Computed values

Compound & Case & Theory & Remark & Result \\
\hline
dried amorphous SiO$_{2}$ surface with strained, exposed Si and a free OH density of 1.4 nm⁻² & surface Si atom (bonded to 3 O, and to F of the adsorbate; 1.5 Å below the adsorbate-free surface's top heavy atom) beside reacted XeF2 (split into FXe (on O) and F (on Si)), surface coverage 0.69 nm⁻² & HSE06 ΔSCF on r2SCAN+rVV10 geometries & its lab check passed, but had no case like this; one small patch, and a learned potential made the glass; the surface is metastable, as it has a lower form; other products may be lower & Si 2p3/2 BE (vs. E$_{vac}$ of the adsorbate-free surface, one-point calibration to experiment) 109.43 eV; ΔE$_{B}$(Si 2p3/2) relative to the substrate line 0.58 eV \\
Si(100)-(2×1), with one Cl on each dimer atom & surface Si atom (bonded to Cl and 2 Si, and to O of the adsorbate; 1.9 Å below the adsorbate-free surface's top heavy atom) beside reacted EtCOOH (inserted into a surface Si-Si bond), coverage 0.85 per nm² & HSE06 ΔSCF on r2SCAN+rVV10 geometries & other products may be lower & Si 2p3/2 BE (vs. E$_{vac}$ of the adsorbate-free surface, one-point calibration to experiment) 106.57 eV; ΔE$_{B}$(Si 2p3/2) relative to the substrate line 1.50 eV \\
OH-terminated amorphous Al$_{2}$O$_{3}$ (7.2 OH nm⁻²) & Si atom (in SiH2; bonded to 2 H, and to O and Al of the surface) of reacted SiH2 (turned into H3OSi (with OH from the slab, on Al)), surface coverage 0.90 nm⁻² & HSE06 ΔSCF on r2SCAN+rVV10 geometries & its lab check passed, but had no case like this; one small patch, and a learned potential made the glass; the surface is metastable, as it has a lower form; other products may be lower & Si 2p3/2 BE (vs. E$_{vac}$ of the adsorbate-free surface, one-point calibration to experiment) 105.51 eV \\
bare (0001) face of beta-Si$_{3}$N$_{4}$ & surface Si atom (bonded to 3 N, and to O of the adsorbate; 1.7 Å below the adsorbate-free surface's top heavy atom; one of 2 alike) beside reacted O3 (split into O (on Si) and O2 (on N and Si)), surface coverage 0.67 nm⁻² & HSE06 ΔSCF on r2SCAN+rVV10 geometries & its lab check passed, but had no case like this; the surface is metastable, as it has a lower form; other products may be lower & Si 2p3/2 BE (vs. E$_{vac}$ of the adsorbate-free surface, one-point calibration to experiment) 107.27 eV; ΔE$_{B}$(Si 2p3/2) relative to the substrate line 0.46 eV \\
gaseous (3-aminopropyl)triethoxysilane (APTES) & Si atom (bonded to 3 O and C), molecule in vacuo & RPBE ΔSCF on r2SCAN+rVV10 geometries & - & E$_{B}$(Si 2p3/2) (E$_{vac}$ = 0, calibrated to one experimental line) 106.68 eV; ΔE$_{B}$(Si 2p3/2) relative to Si bound to 4 H in SiH$_{4}$(g) -0.42 eV \\
bare Cu(111) slab & Si atom (bonded to 2 H and 2 Cl, and to 2 Cu of the surface) of intact adsorbed SiH2Cl2, surface coverage 1.14 nm⁻² & r2SCAN ΔSCF on r2SCAN+rVV10 geometries & its lab check passed, but had no case like this & binding energy of the Si 2p3/2 photoemission line (zero at the Fermi level, calibrated using one measured line) 101.41 eV \\
hydroxylated monoclinic HfO2(-111), with 2.3 terminal OH and 2.3 bridging OH per nm² & Si atom (in Cl5Si2; bonded to 3 Cl and Si, and to O of the surface) of reacted Si2Cl6 (split into Cl5Si2 (on Hf and O) and Cl (on Hf)), coverage 0.76 per nm² & r2SCAN ΔSCF on r2SCAN+rVV10 geometries & its lab check passed, but had no case like this; other products may be lower & Si 2p3/2 BE (vs. E$_{vac}$ of the adsorbate-free surface, one-point calibration to experiment) 107.56 eV \\
bare (101) surface of anatase TiO$_{2}$ & Si atom (in C3H9Si; bonded to 3 C, and to O of the surface) of reacted SiMe3Cl (split into C3H9Si (on O) and Cl (on Ti)), surface coverage 0.86 nm⁻² & PBEsol ΔSCF on r2SCAN+rVV10 geometries & its lab check passed, but had no case like this; other products may be lower & Si 2p3/2 BE (vs. E$_{vac}$ of the adsorbate-free surface, one-point calibration to experiment) 106.21 eV \\
bare NiSi(010), in the setting Pnma, whose b is the shortest axis & surface Si atom (bonded to 4 Ni and Si, and to Cl and Mo of the adsorbate; level with the adsorbate-free surface's top heavy atom) beside intact adsorbed MoCl5, coverage 0.89 per nm² & r2SCAN ΔSCF on r2SCAN+rVV10 geometries & its lab check passed, but had no case like this; the thin slab distorts; the surface is metastable, as it has a lower form; partly dissociated, with a bond stretched by over 18%; at best metastable, as a reacted form is lower & binding energy of the Si 2p3/2 photoemission line (zero at the Fermi level, calibrated using one measured line) 100.04 eV; ΔE$_{B}$(Si 2p3/2) relative to the substrate line 0.47 eV; ΔBE_initial(Si 2p3/2) vs. substrate peak 0.38 eV; relaxation contribution to the Si 2p3/2 chemical shift with respect to the substrate peak 0.09 eV \\
bare CoSi$_{2}$(111) slab whose topmost trilayer is Si–Co–Si & Si atom (in Cl2Si; bonded to 2 Cl, and to Co and Si of the surface) of reacted SiHCl3 (split into Cl2Si (on Co and Si), H (on Si) and Cl (on Co and Si)), surface coverage 0.91 nm⁻² & PBEsol ΔSCF on r2SCAN+rVV10 geometries & its lab check passed, but had no case like this; other products may be lower & binding energy of the Si 2p3/2 photoemission line (zero at the Fermi level, calibrated using one measured line) 101.24 eV; ΔE$_{B}$(Si 2p3/2) relative to the substrate line 1.66 eV \\
Si$_{0.5}$Ge$_{0.5}$(100)-2×1 with 1 ML of H (one on every dimer atom) & surface Si atom (bonded to 3 Ge, and to Hf of the adsorbate; 0.2 Å above the adsorbate-free surface's top heavy atom) beside the adsorbed product of the step Si-H* + Hf(NEtMe)4 → Si-Hf(NEtMe)3* + HNEtMe, surface coverage 0.82 nm⁻² & r2SCAN ΔSCF on r2SCAN+rVV10 geometries & its lab check passed, but had no case like this; one random arrangement of the alloy; the product may have lower forms & Si 2p3/2 BE (vs. E$_{vac}$ of the adsorbate-free surface, one-point calibration to experiment) 103.56 eV; ΔE$_{B}$(Si 2p3/2) relative to the substrate line -0.39 eV; ΔBE_initial(Si 2p3/2) vs. substrate peak -0.40 eV; relaxation contribution to the Si 2p3/2 chemical shift with respect to the substrate peak 0.01 eV \\
AlN(0001), with three F for every four top Al atoms & Si atom (in Cl3Si; bonded to 3 Cl, and to F of the surface) of reacted SiCl4 (split into Cl3Si (on F) and Cl (on Al)), coverage 1.00 per nm² & r2SCAN ΔSCF on r2SCAN+rVV10 geometries & its lab check passed, but had no case like this; the slab has an unscreened polarization field; the slab's own field lowers the top's lines by roughly 0.55 eV against the substrate's; other products may be lower & Si 2p3/2 BE (vs. E$_{vac}$ of the adsorbate-free surface, one-point calibration to experiment) 110.97 eV \\